First-principles data

α-cristobalite SiO2(101) slab with single (Q3) silanols at a coverage of 4.9 nm⁻², C atom (in C6H6N; bonded to N and 2 C) of the adsorbed product of the step OH* + aniline → NHPh* + H2O, surface coverage 0.61 nm⁻² by PBEsol ΔSCF on r2SCAN+rVV10 geometries (remark: its lab check passed, but had no case like this; the product may have lower forms) → C 1s BE (vs. E_vac of the adsorbate-free surface, one-point calibration to experiment) 291.44 eV